DFT results

| compound | symmetry | case | method | result |
|---|---|---|---|---|
| Au5Pd | R32 | - | PBEsol+DMFT | largest long-lived d-shell local moment in the paramagnetic state 0.018 Bohr magnetons; instantaneous d-shell moment (maximum over sites) 0.616 Bohr magnetons; QP mass enhancement 1.009 |
| TaMnRu2 | P4/mmm | - | PBEsol+DMFT | largest long-lived d-shell local moment in the paramagnetic state 3.496 Bohr magnetons; instantaneous d-shell moment (maximum over sites) 3.684 Bohr magnetons |
| TaMo2N3 | R32 | - | PBEsol+DMFT | largest long-lived d-shell local moment in the paramagnetic state 0.124 Bohr magnetons; instantaneous d-shell moment (maximum over sites) 1.683 Bohr magnetons; QP mass enhancement 1.108 |
| CoSi | Pnma | - | PBEsol+DMFT | largest long-lived d-shell local moment in the paramagnetic state 0.187 Bohr magnetons; instantaneous d-shell moment (maximum over sites) 1.337 Bohr magnetons; QP mass enhancement 1.434 |
| V3S3SeTe2 | Cm | - | PBEsol+DMFT | largest long-lived d-shell local moment in the paramagnetic state 0.578 Bohr magnetons; instantaneous d-shell moment (maximum over sites) 1.894 Bohr magnetons; QP mass enhancement 1.551 |
| ZrTiTa2Si2 | P4mm | - | PBEsol+DMFT | largest long-lived d-shell local moment in the paramagnetic state 0.127 Bohr magnetons; instantaneous d-shell moment (maximum over sites) 1.619 Bohr magnetons; QP mass enhancement 1.068 |
| CoPtCu | Imm2 | - | PBEsol+DMFT | largest long-lived d-shell local moment in the paramagnetic state 1.525 Bohr magnetons; instantaneous d-shell moment (maximum over sites) 1.847 Bohr magnetons; QP mass enhancement 4.054 |
| TiGe3C4 | P3m1 | constrained to the TiSi3C4 lattice | PBEsol+DMFT | largest long-lived d-shell local moment in the paramagnetic state 0.027 Bohr magnetons; instantaneous d-shell moment (maximum over sites) 1.471 Bohr magnetons |
| LaNiSiN | P4/nmm | - | PBEsol+DMFT | largest long-lived d-shell local moment in the paramagnetic state 0.062 Bohr magnetons; instantaneous d-shell moment (maximum over sites) 0.985 Bohr magnetons; QP mass enhancement 1.142 |
| Ti2WMoS2Se6 | Pmm2 | +1% biaxial strain parallel to (010) | PBEsol+DMFT | largest long-lived d-shell local moment in the paramagnetic state 0.247 Bohr magnetons; instantaneous d-shell moment (maximum over sites) 1.771 Bohr magnetons; QP mass enhancement 1.095 |
| CaVO3 | R3c | constrained to the CaNbO3 lattice | PBEsol+DMFT | largest long-lived d-shell local moment in the paramagnetic state 0.936 Bohr magnetons; instantaneous d-shell moment (maximum over sites) 1.559 Bohr magnetons |
| VB2 | R-3m | +0.8% uniaxial strain along [0001] | PBEsol+DMFT | largest long-lived d-shell local moment in the paramagnetic state 0.120 Bohr magnetons; instantaneous d-shell moment (maximum over sites) 1.768 Bohr magnetons; QP mass enhancement 1.183 |
| ScMnCo4 | F-43m | - | PBEsol+DMFT | largest long-lived d-shell local moment in the paramagnetic state 3.689 Bohr magnetons; instantaneous d-shell moment (maximum over sites) 3.816 Bohr magnetons |
| Ni3In2Se2 shandite | - | at a pressure of 4 GPa | PBEsol+DMFT | largest long-lived d-shell local moment in the paramagnetic state 0.066 Bohr magnetons; instantaneous d-shell moment (maximum over sites) 0.975 Bohr magnetons; QP mass enhancement 1.274 |
| Ni3PdAg | C2/c | - | PBEsol+DMFT | largest long-lived d-shell local moment in the paramagnetic state 0.537 Bohr magnetons; instantaneous d-shell moment (maximum over sites) 1.039 Bohr magnetons; QP mass enhancement 3.269 |
| LuRh2PtB | P4/mmm | - | PBEsol+DMFT | largest long-lived d-shell local moment in the paramagnetic state 0.044 Bohr magnetons; instantaneous d-shell moment (maximum over sites) 1.192 Bohr magnetons |
| hexagonal MnCoGe | - | uniaxial strain ε = -1.5% along [11-20] | PBEsol+DMFT | largest long-lived d-shell local moment in the paramagnetic state 3.119 Bohr magnetons; instantaneous d-shell moment (maximum over sites) 3.365 Bohr magnetons |
| VSiC2 | Pmn21 | on the lattice of WSiC2 | PBEsol+DMFT | largest long-lived d-shell local moment in the paramagnetic state 0.358 Bohr magnetons; instantaneous d-shell moment (maximum over sites) 1.725 Bohr magnetons; QP mass enhancement 1.297 |
| MoRh2Pt | Cmmm | - | PBEsol+DMFT | largest long-lived d-shell local moment in the paramagnetic state 0.331 Bohr magnetons; instantaneous d-shell moment (maximum over sites) 1.826 Bohr magnetons; QP mass enhancement 1.199 |
| TiNbMoAl5 | P4/mmm | - | PBEsol+DMFT | largest long-lived d-shell local moment in the paramagnetic state 0.193 Bohr magnetons; instantaneous d-shell moment (maximum over sites) 1.728 Bohr magnetons; QP mass enhancement 1.134 |
| Nb6TeSe | Pm-3 | - | PBEsol+DMFT | largest long-lived d-shell local moment in the paramagnetic state 0.044 Bohr magnetons; instantaneous d-shell moment (maximum over sites) 1.727 Bohr magnetons; QP mass enhancement 1.094 |
| Mo2SiGe | Amm2 | - | PBEsol+DMFT | largest long-lived d-shell local moment in the paramagnetic state 0.139 Bohr magnetons; instantaneous d-shell moment (maximum over sites) 1.735 Bohr magnetons; QP mass enhancement 1.128 |
| Ta2Ni4Al3Ge3 | I4/mmm | - | PBEsol+DMFT | largest long-lived d-shell local moment in the paramagnetic state 0.000 Bohr magnetons; instantaneous d-shell moment (maximum over sites) 0.919 Bohr magnetons; QP mass enhancement 1.053 |
| Ta2CrIr | P4/mmm | -2.4% biaxial strain parallel to (001) | PBEsol+DMFT | largest long-lived d-shell local moment in the paramagnetic state 0.000 Bohr magnetons; instantaneous d-shell moment (maximum over sites) 1.733 Bohr magnetons; QP mass enhancement 1.035 |
| CaTiIrIn | F-43m | - | PBEsol+DMFT | largest long-lived d-shell local moment in the paramagnetic state 0.000 Bohr magnetons; instantaneous d-shell moment (maximum over sites) 1.669 Bohr magnetons |
| Co2Al5 | C2/m | - | PBEsol+DMFT | largest long-lived d-shell local moment in the paramagnetic state 0.095 Bohr magnetons; instantaneous d-shell moment (maximum over sites) 1.345 Bohr magnetons; QP mass enhancement 1.198 |
| RhCuTe4 | P2/m | - | PBEsol+DMFT | largest long-lived d-shell local moment in the paramagnetic state 0.052 Bohr magnetons; instantaneous d-shell moment (maximum over sites) 1.144 Bohr magnetons; QP mass enhancement 1.020 |
| NiAu | P4/nmm | at a pressure of 8 GPa | PBEsol+DMFT | largest long-lived d-shell local moment in the paramagnetic state 0.362 Bohr magnetons; instantaneous d-shell moment (maximum over sites) 1.023 Bohr magnetons; QP mass enhancement 2.459 |
| NiAg4Sn | C2/m | - | PBEsol+DMFT | largest long-lived d-shell local moment in the paramagnetic state 0.160 Bohr magnetons; instantaneous d-shell moment (maximum over sites) 0.950 Bohr magnetons; QP mass enhancement 1.375 |
| TaNb4 | P-1 | - | PBEsol+DMFT | largest long-lived d-shell local moment in the paramagnetic state 0.142 Bohr magnetons; instantaneous d-shell moment (maximum over sites) 1.740 Bohr magnetons; QP mass enhancement 1.090 |
| 1T-PdSe2 | - | - | PBEsol+DMFT | largest long-lived d-shell local moment in the paramagnetic state 0.038 Bohr magnetons; instantaneous d-shell moment (maximum over sites) 0.945 Bohr magnetons; QP mass enhancement 1.033 |
| VO2 | Fm-3m | - | PBEsol+DMFT | largest long-lived d-shell local moment in the paramagnetic state 1.009 Bohr magnetons; instantaneous d-shell moment (maximum over sites) 1.552 Bohr magnetons |